1. majindeite (Mg2Mo3O8): r2SCAN+rVV10 calculated density 5.47 g/cm3, energy relative to competing phases -50 meV atom⁻¹, E_coh per atom 5.89 eV per atom
2. Ba24 Hg1 O36 Zr5 (P-3, trigonal): r2SCAN0 calculated density 6.27 g/cm3
3. ThGe (P63/mmc): r²SCAN calculated density 8.89 g/cm3, energy relative to competing phases 37 meV atom⁻¹, E_coh per atom 5.78 eV per atom, density of states at the Fermi energy 0.24 per eV per atom [lab value: ThGe (NaCl type, Fm-3m): density 9.17 g/cm³ (X-ray)]
4. Cr1 O6 W2 (P4_2/mnm, tetragonal): r²SCAN calculated density 8.96 g/cm3, E_coh per atom 6.29 eV per atom, density of states at the Fermi energy 0.045 per eV per atom
5. Cu1 Pt4 (P-3m1, trigonal): r²SCAN calculated density 19.09 g/cm3, energy relative to competing phases 70 meV atom⁻¹, E_coh per atom 5.37 eV per atom, density of states at the Fermi energy 1.20 per eV per atom
6. ScInS2 (R-3m): r2SCAN+rVV10 calculated density 4.17 g/cm3, energy relative to competing phases 47 meV atom⁻¹, E_coh per atom 4.77 eV per atom
7. CoPd2As6 (Pbca): r²SCAN calculated density 7.69 g/cm3, energy relative to competing phases 45 meV atom⁻¹, E_coh per atom 3.63 eV per atom, density of states at the Fermi energy 0.37 per eV per atom
8. Na1 S1 Se1 Ta1 (P6_3mc, hexagonal): r2SCAN+rVV10 calculated density 7.01 g/cm3, energy relative to competing phases 8 meV atom⁻¹, E_coh per atom 5.05 eV per atom
9. Al15 B1 Co16 (P-1, triclinic): r²SCAN calculated density 6.34 g/cm3, E_coh per atom 4.71 eV per atom, density of states at the Fermi energy 0.204 per eV per atom
10. KSc4As3Te2 (P63/mmc): r²SCAN calculated density 4.71 g/cm3, energy relative to competing phases 46 meV atom⁻¹, E_coh per atom 4.52 eV per atom, density of states at the Fermi energy 0.13 per eV per atom
11. LiMnFeO4 (P4122): r2SCAN+U calculated density 4.28 g/cm3, energy relative to competing phases 7 meV atom⁻¹
12. Li1 Y3 Zn4 (Im-3m, cubic): r²SCAN calculated density 5.16 g/cm3, energy relative to competing phases 53 meV atom⁻¹, E_coh per atom 2.79 eV per atom, density of states at the Fermi energy 0.44 per eV per atom